{"compound": "tetragonal K2LaN4Re", "space_group": "I-4, tetragonal", "method": "PBEsol", "formation energy [eV/atom]": -0.64}
{"compound": "monoclinic Nb2RhS6", "space_group": "C2/m, monoclinic", "system": "two-dimensional crystal, 1 monolayer", "method": "rVV10", "formation energy [eV/atom]": -0.85}
{"compound": "tetragonal Al2CoRu2", "space_group": "I4/mmm, tetragonal", "method": "r2SCAN", "formation energy [eV/atom]": -0.33}
{"compound": "K2Ir2Te3Se", "space_group": "Cm", "method": "MACE-MPA-0 (machine-learned potential)", "formation energy [eV/atom]": -0.52}
{"compound": "tetragonal RuSi2Ti2", "space_group": "P4/mbm, tetragonal", "method": "PBEsol", "formation energy [eV/atom]": -0.84}
{"compound": "monoclinic Pt3Sn4", "space_group": "C2/m, monoclinic", "method": "r2SCAN+SOC", "remark": "doubtful: it includes the strain energy of another functional's geometry", "formation energy [eV/atom]": -0.44}
{"compound": "orthorhombic AlRbS2", "space_group": "Ama2, orthorhombic", "method": "r2SCAN", "formation energy [eV/atom]": -1.51}
{"compound": "orthorhombic Ca5Sn10Sr", "space_group": "Amm2, orthorhombic", "method": "LDA", "remark": "doubtful: it includes the strain energy of another functional's geometry", "formation energy [eV/atom]": -0.59}
{"compound": "BaCa", "space_group": "P4/nmm", "method": "r2SCAN+SOC", "remark": "doubtful: it includes the strain energy of another functional's geometry", "formation energy [eV/atom]": 0.03}
{"compound": "triclinic Bi2BrI5", "space_group": "P1, triclinic", "method": "r2SCAN", "remark": "doubtful: it includes the strain energy of another functional's geometry", "formation energy [eV/atom]": -0.75}
{"compound": "hexagonal N2PSnTi4", "space_group": "P-6m2, hexagonal", "method": "PBEsol", "formation energy [eV/atom]": -1.41}
{"compound": "tetragonal AuCu2Rh", "space_group": "P4/mmm, tetragonal", "method": "r2SCAN-L", "remark": "doubtful: it includes the strain energy of another functional's geometry", "formation energy [eV/atom]": 0.06}
{"compound": "ZrMoO5", "space_group": "C2/c", "method": "MS-PBEl", "remark": "doubtful: it includes the strain energy of another functional's geometry", "formation energy [eV/atom]": -2.50}
{"compound": "full-Heusler HfNi2Sn", "method": "TM", "remark": "doubtful: it includes the strain energy of another functional's geometry", "formation energy [eV/atom]": -0.59}
{"compound": "tetragonal AlGaInTe4", "space_group": "I-4, tetragonal", "method": "LDA", "formation energy [eV/atom]": -0.25}
{"compound": "orthorhombic AlCu4Ti", "space_group": "Cmmm, orthorhombic", "method": "HSE06", "remark": "doubtful: it includes the strain energy of another functional's geometry", "formation energy [eV/atom]": -0.18}